Calculations on an O atom (bonded to 1 Ga and 3 Zn; 2.85 Å from the defect) at an O vacancy with one H 3.4 Å away (charge -1; as H on metal; the missing O was bonded to 1 Ga and 2 Zn; the metals nearest to the vacant site are Zn at 1.6 Å, Zn at 1.7 Å, Zn at 2.1 Å, Zn at 2.2 Å and Zn at 3.3 Å) in a-In–Ga–Zn–O with cation ratio In:Ga:Zn = 1:1:4 with HSE06 on r2SCAN geometries (remark: such values missed their lab check; a learned potential made the glass; it may ionize in a larger cell; metals trap two of the electrons, and in HSE06 such forms are almost never as stable as charge +1; includes a lasting rearrangement of the glass) yield an oxygen-17 quadrupolar coupling C_Q of 2.43 MHz.